DFT results

DFT (PBE) predicts that a zinc-on-palladium substitution in iridium palladium silicide IrPdSi2 in Pmn2_1, No. 31 (25% Zn) has an electronic density of states near the Fermi level (within about 0.4 eV) of 0.281 states/eV per atom.
PBE+D3(BJ) predicts that a bromine-on-sulfur substitution (next to 3 W) in niobium tungsten sulfide NbWS4 in P-6m2, No. 187 (1 in 16) has an electronic density of states near the Fermi level (within about 0.4 eV) of 0.358 states/eV per atom.
r2SCAN meta-GGA gives P substituting for N (site 2 of 2) in Nb4CN2 in I-4m2 (1 in 10) an electronic density of states near the Fermi level (within about 0.4 eV) of 0.451 states/eV per atom.
DFT (PBEsol) predicts that a sulfur-on-nitrogen substitution in molybdenum nitride MoN in P6_3/mmc, No. 194 (1 in 16) has an electronic density of states near the Fermi level (within about 0.4 eV) of 0.438 states/eV per atom.